Calculated properties

PBEsol+D3(BJ) run on KH8N3 (C2221) finished: calculated largest energy gap near the Fermi level = 2.308 eV, calculated energy of the lowest unoccupied state relative to the highest occupied state = 2.308 eV
MACE-MPA-0 (machine-learned potential) run on Au2SnSb (gold tin antimonide) (R3m) finished: average volume per atom = 25 Å^3/atom
r2SCAN+SOC run on Sr2Pd4AuGa3 intermetallic (P-4m2), V_Pd (q = 0) defect (site 1 of 3), 30-atom host supercell finished: electronic DOS in a window of about ±0.4 eV centered on the Fermi energy = 0.432 states/eV per atom
SCAN+rVV10 run on Ga2PSb (P3m1), (11-20) surface, 10.2 Å film finished: electron affinity χ = 3.9 eV
DFT-PBEsol run on Sn3GeSi2 (I-4m2), Sn_i (q = 0) defect, 30-atom simulation cell, with respect to the elemental phases finished: formation energy E_f = 2.5 eV
WC run on Sn3GeO8 (Immm), Li_i (q = 0) defect, 24-atom simulation cell, with respect to the elemental phases (remark: doubtful: it includes the strain energy of another functional's geometry) finished: formation energy E_f = -0.7 eV
r2SCAN+D3(BJ)-ATM run on LiPVO4F (P-1), Ge_P defect, site fraction 1/4 finished: net spin magnetisation per cell = 7 μB, highest spin magnetic moment among all atomic sites = 1.550 μB
DFT-r2SCAN run on TaCo2Al intermetallic (Fm-3m), vanadium atom occupying a tantalum lattice site, site fraction 1/8 finished: a = 5.898 angstrom, ⟨d⟩ from the doped site to its 8 NNs = 2.513 angstrom, ΔV_atom/V_atom = -1.179 %